Simulation summary

rhombohedral Bi2Te3 (space group R-3m), Au on Bi's site by r2SCAN+rVV10 (remark: this charge state isn't settled) -> nearest-neighbour distance d<sub>NN</sub> of Au (neighbour: Te), charge +2 2.71 Å, Au off-site displacement, q = +2 0.34 Å, nearest-neighbour distance d<sub>NN</sub> of Au (neighbour: Te), charge 0 2.73 Å, Au off-site displacement, q = 0 0.25 Å, nearest-neighbour distance d<sub>NN</sub> of Au (neighbour: Te), charge -2 2.65 Å, Au off-site displacement, q = -2 1.32 Å